DFT results

At the r2SCAN+rVV10 level, a freestanding (011)-oriented Hf0.5Zr0.5O2 thin film 6 cation layers thick, cut from the ferroelectric orthorhombic Pca2_1 phase (adsorbate-free, polar along c, Hf and Zr ordered in alternate layers) (remark: not checked against measurements; includes the effect of the field from its faces' net charge; it may have no barrier to the lower form; only metastable) shows a surface excess stress per side of the slab, parallel to the 5.25 Å cell axis (negative if compressive) of 0.03 N/m, an excess in-plane normal force per unit width per face perpendicular to the 5.25 Å cell edge (positive in tension) of 4.22 N/m and a magnitude of the shear component of the excess stress per face along the 5.25 Å axis of 0.92 N/m.